Crystal  Symmetry  Method  g(E_F) [per eV per atom]
Nb3CrRu2  Cmmm  r2SCAN  0.48
Fe8Co2Ni  C2/m  r2SCAN  0.48
LaCu2GaGe  P4/nmm  r2SCAN  0.40
TiNi7Sb2As2  I4/mmm  r2SCAN  0.39
ordered Hf0.5Zr0.5CoIrZn  P-4m2  r2SCAN  0.34
LaCoRuP2  I-4m2  r2SCAN  0.37
AgNb3Se6  P6_3/mcm  r2SCAN  0.51
Hf2CuGa3  Cm  r2SCAN  0.33
Ti3Ir  Immm  r2SCAN  0.85
W3O8  Pbam  r2SCAN+U  0.068
ScPt3Al2  P6_3/mmc  r2SCAN  0.24
ordered Mg0.5Zn0.5Cu  P4/mmm  r2SCAN  0.25
LaYNiPd  Amm2  r2SCAN  0.66
LaPd6Sb4  P-6m2  r2SCAN  0.35
La4RhPS2  P2/m  r2SCAN+rVV10  0.76
CaSc3(BO3)4  R32  r2SCAN  0.35